PBEsol run on RuIr3 in No. 221, neutral Ir on the Ru site, 32 atoms/cell finished: density of states N(E) averaged over approximately EF ± 0.4 eV = 0.892 states/eV per atom
HSE06 run on HfZr3Ta2N6 in No. 8, neutral Zr on the Ta site (site 2 of 2), 36 atoms/cell finished: density of states N(E) averaged over approximately EF ± 0.4 eV = 0.264 states/eV per atom
PBEsol run on Ti2TaNbC4 in Pmmm, neutral Nb-on-Ta antisite, 32-atom cell finished: density of states N(E) averaged over approximately EF ± 0.4 eV = 0.285 states/eV per atom
r²SCAN run on ZrCuAl in No. 187, neutral Zr vacancy (site 2 of 2), 36 atoms/cell finished: density of states N(E) averaged over approximately EF ± 0.4 eV = 0.644 states/eV per atom